DFT results

crystal	space group	system	method	result
Ba2Au2Zn	C2/m	+1.6% biaxial strain in the (001) plane	DFT-r2SCAN	lattice parameter a 12.35 angstrom; lattice parameter b 4.644 angstrom; c 12.08 angstrom; calculated density 7.902 g/cc; ⟨dNN⟩ 2.949 angstrom; min. Ba–1NN distance 3.313 angstrom
USbBi	P4/nmm, no. 129	-	DFT-PBEsol	lattice parameter a 4.353 angstrom; c 8.638 angstrom; calculated density 11.54 g/cc; ⟨dNN⟩ 3.067 angstrom; min. Sb–1NN distance 3.061 angstrom; longest Sb bond length in the first coordination shell 3.118 angstrom